First-principles data

formula  space group  case  theory  remark  overall ΔE per removed atom [eV]
sixfold-coordinated site on the α-AlF3 (01-12) surface  -  reaction Al* + 3 F* + Hacnac(g) → Al vacancy + AlF2(acnac)(g) + HF(g) (acnac = 4-iminopent-2-en-2-olate) at a top Al atom (originally bonded to 6 F), in-plane supercell area: 1.92 nm2  r2SCAN+rVV10  this method missed its lab check on which materials etch  4.68
bulk solid ZrF4  C2/c  etch reaction ZrF4(s) + Hacnac(g) → ZrF3(acnac)(g) + HF(g) (acnac = 4-iminopent-2-en-2-olate)  RPBE//r2SCAN+rVV10  only r2SCAN+rVV10 has a lab check's verdict  0.57
CoCl2(10-14) with one added CoCl2 unit  -  reaction Co* + 2 Cl* + C2H6(g) → CoCl(C2H5)(g) + HCl(g) at the added Co atom (originally bonded to 4 Cl), 1.49 nm² cell  RPBE//r2SCAN+rVV10  r2SCAN+rVV10 missed its lab check on which materials etch; another spin state is close in energy; its electronic state is in doubt  2.21
MgF2(110) slab  -  reaction Mg* + 2 F* + NH3(g) → Mg vacancy + MgF(NH2)(g) + HF(g) at a top Mg atom (originally bonded to 5 F), in-plane supercell area: 1.58 nm2  rev-vdW-DF2//r2SCAN+rVV10  r2SCAN+rVV10 missed its lab check on which materials etch  6.71
anatase TiO2(101) fluorinated to 10.3 F per nm²  -  reaction Ti* + 4 F* + 2 H2(g) → Ti vacancy + TiH2F2(g) + 2 HF(g) at a top Ti atom (originally bonded to 4 O and 2 F), in-plane supercell area: 1.16 nm2  HSE06-D3(BJ)//r2SCAN+rVV10  r2SCAN+rVV10 missed its lab check on which materials etch  7.49
bulk-phase Ni  Fm-3m  etch reaction Ni(s) + 2 HCl(g) + N2H4(g) → NiCl2(N2H4)(g) + H2(g)  rev-vdW-DF2//r2SCAN+rVV10  only r2SCAN+rVV10 has a lab check's verdict  0.27
CaF2(111) slab  -  reaction Ca* + 2 F* + HCOOH(g) → Ca vacancy + CaF(HCOO)(g) + HF(g) at a top Ca atom (originally bonded to 7 F), in-plane supercell area: 1.52 nm2  HSE06-D3(BJ)//r2SCAN+rVV10  r2SCAN+rVV10 missed its lab check on which materials etch  6.00
CdF2(111)  -  reaction Cd* + 2 F* + CO(g) → Cd vacancy + CdF2(CO)(g) at a top Cd atom (originally bonded to 7 F), 1.50 nm² cell  HSE06-D3(BJ)//r2SCAN+rVV10  not checked against measurements  4.01
CuI(110) slab  -  reaction Cu* + I* + PMe3(g) → Cu vacancy + CuI(PMe3)(g) at a top Cu atom (originally bonded to 3 I), in-plane supercell area: 1.52 nm2  HSE06-D3(BJ)//r2SCAN+rVV10  not checked against measurements; includes a rearrangement of the surface; the vacancy's form may be peculiar to r2SCAN+rVV10  2.22
NiCl2(10-14) with one added NiCl2 unit  -  reaction Ni* + 2 Cl* + 2 HNMe2(g) → Ni(NMe2)2(g) + 2 HCl(g) at the added Ni atom (originally bonded to 4 Cl), 1.44 nm² cell  ωB97M-V//r2SCAN+rVV10  r2SCAN+rVV10 missed its lab check on which materials etch; its electronic state is in doubt  3.62
fluorinated α-Al2O3(0001), with 10.2 F per nm²  -  reaction Al* + 3 F* + 3 CH3SH(g) → Al vacancy + Al(SCH3)3(g) + 3 HF(g) at a top Al atom (originally bonded to 3 F and 3 O), in a rebuilt form of the surface, 1.37 nm² cell  ωB97M-V//r2SCAN+rVV10  r2SCAN+rVV10 missed its lab check on which materials etch; the surface has many rebuilt forms, and lower ones may exist  6.95
adsorbate-free CoO(100)  -  reaction Co* + 2 HCl(g) + 2 PMe3(g) → Co vacancy holding 2 H + CoCl2(PMe3)2(g) at a top Co atom (originally bonded to 5 O), in-plane supercell area: 1.42 nm2  HSE06-D3(BJ)//r2SCAN+rVV10  not checked against measurements; a structure isn't fully relaxed; another spin state is close in energy  -2.54
bulk solid MgO  Fm-3m  etch reaction MgO(s) + 2 HCl(g) + 2 THF(g) → MgCl2(THF)2(g) + H2O(g)  RPBE//r2SCAN+rVV10  only r2SCAN+rVV10 has a lab check's verdict  -0.99
CuCl(110) slab  -  reaction Cu* + Cl* + Hacac(g) → Cu vacancy + Cu(acac)(g) + HCl(g) at a top Cu atom (originally bonded to 3 Cl), in-plane supercell area: 1.60 nm2  HSE06-D3(BJ)//r2SCAN+rVV10  r2SCAN+rVV10 missed its lab check on which materials etch; the whole slab distorted, so it may not be the real surface  3.25
bulk solid MnCl2  R-3m  etch reaction MnCl2(s) + 2 PF3(g) → MnCl2(PF3)2(g)  ωB97M-V//r2SCAN+rVV10  only r2SCAN+rVV10 has a lab check's verdict  1.94
bulk solid ScF3  Pm-3m  etch reaction ScF3(s) + NMe3(g) → ScF3(NMe3)(g)  HSE06-D3(BJ)//r2SCAN+rVV10  only r2SCAN+rVV10 has a lab check's verdict  2.06
GaF3(01-12) surface at a six-coordinate site  -  reaction Ga* + 3 F* + 2 HNMe2(g) → Ga vacancy + GaF(NMe2)2(g) + 2 HF(g) at a top Ga atom (originally bonded to 6 F), in-plane supercell area: 2.01 nm2  RPBE//r2SCAN+rVV10  r2SCAN+rVV10 missed its lab check on which materials etch  3.04
bulk solid LiF  Fm-3m  etch reaction LiF(s) + THF(g) → LiF(THF)(g)  r2SCAN+rVV10  -  2.12
bare Cu2O(111)  -  reaction Cu* + HCl(g) + pyridine(g) → Cu vacancy holding 1 H + CuCl(py)(g) (py = pyridine) at a top Cu atom (originally bonded to 1 O), 1.24 nm² cell  r2SCAN+rVV10  not checked against measurements; its electronic state is in doubt  -0.62
δ-ZnCl2(100) surface  -  reaction Zn* + 2 Cl* + 2 SMe2(g) → Zn vacancy + ZnCl2(SMe2)2(g) at a top Zn atom (originally bonded to 4 Cl), in-plane supercell area: 1.82 nm2  HSE06-D3(BJ)//r2SCAN+rVV10  not checked against measurements  0.95
bulk solid ZnF2  P42/mnm  etch reaction ZnF2(s) + 2 N2H4(g) → ZnF2(N2H4)2(g)  rev-vdW-DF2//r2SCAN+rVV10  only r2SCAN+rVV10 has a lab check's verdict  0.26
SnF4(001)  -  reaction Sn* + 4 F* + 3 Zn(C2H5)2(g) → Sn vacancy + SnF(C2H5)3(g) + 3 ZnF(C2H5)(g) at a top Sn atom (originally bonded to 6 F), 1.65 nm² cell  r2SCAN+rVV10  this method missed its lab check on which materials etch  2.84
bulk Ga2O3  C2/m  etch reaction 1/2 Ga2O3(s) + 3 HCl(g) + 2 THF(g) → GaCl3(THF)2(g) + 1.5 H2O(g)  RPBE//r2SCAN+rVV10  only r2SCAN+rVV10 has a lab check's verdict  -1.58
bulk solid La2O3  P-3m1  etch reaction 1/2 La2O3(s) + 3 HCl(g) + PMe3(g) → LaCl3(PMe3)(g) + 1.5 H2O(g)  rev-vdW-DF2//r2SCAN+rVV10  only r2SCAN+rVV10 has a lab check's verdict  -0.67